First-principles data

the NF₃ adsorption complex on clean Ir(111) (adsorbed without dissociation, 0.98/nm²) was studied in r2SCAN+rVV10 (remark: at best metastable, as a reacted form is lower in r2SCAN+rVV10), where its surface distortion energy equals 0.16 eV, its adsorbate deformation energy equals 0.02 eV, its E_int between the deformed adsorbate and surface equals -0.67 eV, its nonlocal dispersion contribution to the adsorption energy equals -0.30 eV, its change in vibrational zero-point energy (ZPE) due to adsorption equals 0.01 eV and its maximum adsorbate vibrational wavenumber (harmonic approximation) equals 767 cm^-1.
Within transition-state theory on r2SCAN+rVV10, an adsorbed Ag monomer on two Ag monolayers grown pseudomorphically on W(110) (remark: not checked against measurements; a lower route may have been missed; probably depends on the cell's size; the added element's arrangement is assumed) is found to have a hopping rate per path in the easiest direction at 25 °C of 1.1e+08 s⁻¹, a hopping rate per path in the easiest direction at 100 °C of 8e+08 s⁻¹, a hopping rate per path in the easiest direction at 250 °C of 7.5e+09 s⁻¹ and a hopping rate per path in the easiest direction at 400 °C of 2.6e+10 s⁻¹.
Ta on Cu's site in Cu2O (space group Pn-3m) was studied in r2SCAN with HSE06 band edges (remark: spin-orbit coupling matters here, and is left out; less sure for a partly filled d or f shell), where its acceptor level (1-/0) above Ev equals 1.39 eV and its acceptor level (1-/0) below Ec equals 0.65 eV.
Within harmonic transition-state theory on rev-vdW-DF2, the reaction NH* + O* → OH* + N* on Si-terminated NiSi2(111) (remark: this method missed its lab check on barriers; a lower minimum than the products' lies just after the saddle) is found to have a log₁₀(k_−1/s⁻¹), reverse step, per site with θ = 1 for each reacting adsorbate, T = 300 °C of 12.0.
Within HSE06 hybrid DFT, a Cr dopant on a Ga site (Cr_Ga) in beta-gallium sesquioxide (charge +1, spin 1, on the Ga site with 6 O at a mean 2.00 Å, about Cs symmetry, nucleus: Ga with 4 O at 1.83 to 1.86 Å, 3.33 Å from the atom with the most spin, mean of 2 alike) is found to have a ⁶⁹Ga quadrupolar coupling constant CQ of 17.1 MHz, an asymmetry parameter η of 0.19, a net spin within the atom's Voronoi cell of 0.004 electrons, a s-orbital spin population in the atom's PAW sphere of 0.002 electrons and a p-orbital spin population in the atom's PAW sphere of 0.003 electrons.
Within r2SCAN meta-GGA, the Au(111) / Rh(111) heterojunction, both fcc (stacking from bottom to top, 13:16 coincidence cell, strain ≤ 1.1%, close-packed rows rotated by 14° from one crystal to the next) (remark: an idealized interface) is found to have an interlayer distance between the lower Au and the upper Rh of 2.41 angstrom and a d_min(Au–Rh) across the lower Au/upper Rh interface of 2.65 angstrom.
Within DFT (PBEsol), the band of the bend of OH bonded to three Zn (the lower in wavenumber of 2 such; one mode per cell) on hydroxylated (0001) surface of wurtzite ZnO with 5.6 bridging OH groups per nm² (1.1 nm² per periodic cell) (remark: not checked against measurements; the slab has an unscreened polarization field; rough, from few k-points) is found to have an in-plane IR intensity per cell (x + y) of 840 km/mol.
Within PBE0-D3(BJ)//ωB97X-D3(BJ), In(NH₂)⁺ formation from gas-phase InH(NH₂) (e⁻ + InH(NH₂) → In(NH₂)⁺ + H + 2e⁻) (remark: not checked against measurements) is found to have a 0 K thermochemical threshold energy of 8.87 eV.
Within r2SCAN meta-GGA, an O atom (bonded to 3 In at 2.03 to 2.12 Å) in amorphous In-Ga-Zn-O (In:Ga:Zn = 4:1:1) (pristine, quenched model 4) (remark: such values missed their lab check; a learned potential made the glass) is found to have a C_Q (e²qQ/h) of ¹⁷O of 4.23 MHz and an electric field gradient asymmetry parameter of 0.30.
The initial uptake of bis(2,4-dimethylpentadienyl)ruthenium with no inhibitor on amorphous WO₃ slab model of tungsten native oxide with 4.1 OH/nm² relative to an amorphous SiO₂ slab with 4.1 OH/nm² (precursor partial pressure 10 Pa) was studied in transition-state theory on rev-vdW-DF2//r2SCAN+rVV10 (no better than guessing on published processes) (remark: this method missed its lab check on sticking probabilities; first steps on ideal surfaces, not a film's selectivity; one patch of a glass that a learned potential made; the slab has a lower form; this approach missed its lab check on selectivity; uptake on SiO2 is rough), where its lg of the uptake rate on surface-oxidised W relative to that on SiO₂, at 150 °C equals 9.5, its lg of the uptake rate on surface-oxidised W relative to that on SiO₂, at 250 °C equals 8.4 and its lg of the uptake rate on surface-oxidised W relative to that on SiO₂, at 350 °C equals 7.8.
The reaction La-O + H2O → La-OH + H-O of one molecule with one La-O bond in amorphous La2Si2O7 (at one 2.75 Å bond picked for a low transition state, with the attacked La bonded to 8 O, and the leaving O to 1 Si and 2 La at angles of 92° and 98° to the bond) was studied in PBE0-D3(BJ) on r2SCAN+rVV10 geometries (remark: barely checked against measurements; a learned potential made the glass; other bonds change too; probably about 0.2 eV too low, to judge by coupled cluster on molecules; the search is unsure in glasses with a metal; the attacked bond doesn't fully break; the product is barely a minimum), where its transition-state energy relative to the gas-phase molecule and pristine glass equals -0.61 eV and its barrier to reaction from the molecule's energetically most favourable state beside the bond equals 0.18 eV.
gaseous InCl3(NH3) (name: amminetrichloroindium) was studied in ωB97M-V without VV10//ωB97X-D3(BJ), where its permanent dipole moment (PDM) equals 5.81 D.
One Cl2 molecule in densified non-crystalline SiO₂ (at the transition state in the bottleneck of one simulation cell, within a ring of 9 Si and 9 O, centered 1.96 Å from the nearest atom of the unperturbed glass, shortest contact Cl···O 2.59 Å) was studied in r2SCAN+rVV10 (remark: the glass is a bond-switching model; for the intact gas, which may also react with the glass), where its ω_harm of the guest (highest mode, fixed host) equals 560 cm^-1, its 2nd highest harmonic normal-mode frequency of the gas species with the glass network fixed equals 270 cm^-1, its ω_harm of the guest (3rd highest mode, fixed host) equals 230 cm^-1, its harmonic vibrational frequency of the guest's 4th highest mode with the glass atoms frozen equals 170 cm^-1 and its harmonic vibrational frequency of the guest's 5th highest mode with the glass atoms frozen equals 150 cm^-1.
Within PBEsol ΔSCF on r2SCAN+rVV10 geometries, an O atom (bonded to 3 Mo of the surface) of the adsorbed product of the step OH* → O* + H* (earlier: OH is adsorbed alone) on clean Mo(110) surface (θ = 0.89 nm⁻²) (remark: the product may have lower forms) is found to have an O 1s binding energy (referenced to the Fermi level, calibrated to one measured line) of 530.54 eV.
the aqueous equilibrium [Co(NH3)2(H2O)4]³⁺ + NH3 ⇌ [Co(NH3)3(H2O)3]³⁺ + H2O was studied in ωB97M-V/SMD//B3LYP-D4 with no outer waters (remark: this method missed its lab check; the method's mean absolute error on like measurements is 8.1 log units; a species may have a lower form), where its common logarithm of the equilibrium binding constant at 25 °C equals 11.7 and its standard Gibbs free energy of reaction at 25 °C equals -66.6 kJ mol⁻¹.
polar orthorhombic (Pca2_1) ZrO₂, Y on 6.25% of cation sites, Sc on 6.25% of cation sites, compensating O vacancies on 3.12% of O sites (fully relaxed, one Zr₂₈Y₂Sc₂O₆₂ special quasirandom structure (SQS), single-domain, x_1 along the long axis and x_3 along P, with P referenced to fluorite) was studied in DFT-LDA (remark: not checked against measurements; a more distorted form of the stress-free polar phase is lower), where its stiffness coefficient C11 equals 332 GPa, its stiffness coefficient C22 equals 384 GPa, its stiffness coefficient C33 equals 390 GPa, its stiffness coefficient C23 equals 139 GPa, its stiffness coefficient C13 equals 130 GPa and its stiffness coefficient C12 equals 161 GPa.
Int2 (Si(NH₂)₃-NHSi(CH₃)₃ + HF, Si–N cleavage, SiCN cluster model, aq.) (3 further explicit waters, etchant at 1 mol/L, associative path; at this point: adduct) was studied in B3LYP-D4/C-PCM, where its Si-N bond distance (bond to the leaving group) equals 1.849 angstrom, its new-bond length d(Si–F) equals 1.703 angstrom and its ∠(new bond, bond to LG) equals 90 °.
Within rev-vdW-DF2, Ta((CH3)3CN)(HN(CH3)2)(N(CH3)2)2(NH) adsorbed on N-terminated ε-TaN(10-11) is found to have a total net Bader charge summed over the adsorbate atoms of -0.65 e, a change in work function due to adsorption of one adsorbate per 1.96 nm² of -1.12 eV and a wavenumber of the stiffest harmonic adsorbate mode of 3339 cm^-1.
The W impurity on the (111) surface of copper (space group Fm3̄m, No. 225) (unreconstructed stepped (332) surface, 11.7 Å wide terraces, close-packed B steps with triangular microfacets, one first-layer Cu at the terrace center replaced by W every 7.6 Å parallel to the step) was studied in DFT (PBEsol) (remark: converged only to about 0.04 eV), where its change in work function (Φ − Φ_clean) equals 0.11 eV.
Within RPA+rSE@PBEsol//r2SCAN+rVV10, AlMe3 adsorbed on Si(100)-(2×1), with one H on each dimer atom (coverage 0.85 per nm², intact) (remark: not checked against measurements; counts from the monomer, though the vapour can be largely dimers) is found to have a ΔE_ads (negative means binding) of -0.53 eV.
Within rev-vdW-DF2, the surface reaction CH₃NCH_ads → CH₃N_ads + CH_ads on Al₃Ti(110), Al termination (remark: not checked against measurements) is found to have a reaction energy with each species adsorbed separately of -0.99 eV.
wurtzite GaN alloyed with Sc at 50% of the cation sites (σ = 0, single SQS configuration, Ga₂₄Sc₂₄N₄₈) was studied in HSE06 hybrid DFT (remark: not checked against measurements), where its c-axis longitudinal speed of sound under open-circuit conditions equals 6.69 km/s.
thermal ALD of RhSi on Si-terminated MnP-type RhSi(011) (axes b < a < c) from Rh(CH2CHCH2)(CO)2, then SiH2I2 (doses: 10 Pa for 2 s then 100 Pa for 10 s, with 5 s purges) was studied in a mean-field microkinetic model on rev-vdW-DF2 (worse than guessing on published processes) (remark: this model missed its lab check; growth from the precursor alone may be false; the model has no sink for the precursor's carbon, so any that stays limits growth; no sign that the precursor is stable; the precursor may go on decomposing, so the real window may end far lower; the film may be impure; by-products leave only because the model's crowding weakens their binding; the window has gaps; a dose's limit may be the assumed depth at some temperatures), where its upper bound of the ALD temperature window, 50–400 °C scan equals 325 °C.
An O atom (bonded to 1 In and 2 Ga; 3.42 Å from the defect) at interstitial H (charge +1; as a hydroxyl; nearest metals Ga at 2.5 Å, In at 2.6 Å, In at 2.8 Å, Zn at 2.8 Å and Ga at 2.8 Å) in InGaZnO₄ in the amorphous phase was studied in r2SCAN meta-GGA (remark: not checked against measurements; a learned potential made the glass; without the cell's charged background, about 0.2 eV higher per unit of positive charge; with the core hole its sign may differ), where its initial-state O 1s core-level binding energy shift relative to the O average in the defect-free film equals 0.06 eV and its initial-state chemical shift of the O 1s XPS binding energy from the same atom's defect-free value equals 0.14 eV.
Within r2SCAN meta-GGA, the 180° domain wall on (010) in polar orthorhombic (Pca21) Hf0.5Zr0.5O2 (with the tetragonal pattern reversed and the polar layers shifted by half a cell, cations ordered in planes that alternate along c, at -1% biaxial strain across the polar axis) (remark: not checked against measurements) is found to have an areal energy density of the domain wall of 355.1 mJ/m² and a polarization discontinuity across the wall, O retained in its cation tetrahedron of 110.7 μC/cm2.
The reaction Si-N + H2 → Si-H + H-N of one molecule with one Si-N bond in Si₃N₄ glass (single typical site: bond length 1.74 Å, Si under attack with 4 N neighbors, departing N with 3 Si neighbors and angles to the bond of 93° and 145°) was studied in rev-vdW-DF2 on r2SCAN+rVV10 geometries (remark: barely checked against measurements; a learned potential made the glass; other bonds change too; probably about 0.2 eV too low, to judge by coupled cluster on molecules; the attacked bond doesn't fully break), where its transition-state energy relative to the gas-phase molecule and pristine glass equals 2.43 eV and its barrier to reaction from the molecule's energetically most favourable state beside the bond equals 1.18 eV.
Within DFT-LDA, an antiparallel PtSe₂ homobilayer with the stacking sequence AbC CbA (ε_biaxial = -4%, registry given bottom first, anions in caps) (remark: not checked against measurements) is found to have an energy difference relative to the AbC AcB stacking configuration of 98.90 meV per unit cell and a distance from the top atomic plane of the lower layer to the bottom atomic plane of the upper layer of 3.739 angstrom.
Within HSE06-D3//r2SCAN+rVV10, EtCOOH adsorbed on 4H-SiC(0001), with one OH on each top Si atom (adsorbed without dissociation, 1.02/nm²) (remark: not checked against measurements; an idealized termination) is found to have a ΔE_ads (negative means binding) of -0.63 eV.
Within CCSD(T)//ωB97X-D3(BJ), the gas-phase dissociation YCl3(OH2) → YCl2(OH2) + Cl (remark: not checked against measurements) is found to have a bond cleavage energy at 0 K of 5.60 eV.
the gas-phase dissociation BCl2(dmae) → BCl(dmae) + Cl (dmae: 2-dimethylaminoethoxo) was studied in PBE0-D3(BJ)//ωB97X-D3(BJ) (remark: not checked against measurements), where its bond cleavage energy at 0 K equals 5.04 eV.
Within r2SCAN + T-matrix and Boltzmann transport, an interstitial F atom (Fᵢ) in gallium monoarsenide (charge state -1, free-carrier scattering neglected, defect concentration 1 × 10²⁰ cm⁻³, T = 300 K, RTA) (remark: this method missed its lab check on dopants that give free carriers; the defect's scattering is probably a little low) is found to have a phonon frequency at 50% thermal conductivity accumulation of 1.8 THz and a Λph at 50% cumulative κph of 96 nm.
a single O vacancy near where noncrystalline Al₂O₃ meets the (112̄0) face of ZnO (5.3 Å into the amorphous Al2O3 from interface 1, total charge +1, reaction: H in the O vacancy → the vacancy + H on a nearby anion) was studied in r2SCAN meta-GGA (remark: one path at one site in one model; not checked against measurements), where its forward reaction barrier equals 3.04 eV.